Simulation summary

We ran revTPSS on B2 RuAl (Pm-3m) (+2.4% biaxial strain in the (001) plane) (remark: without LO-TO splitting) and found that its top zone-centre optical mode is 313 cm⁻¹.
We ran rVV10 on GeBi3SbSe7 (P3m1) and found that its ΔHf is -0.33 eV/atom.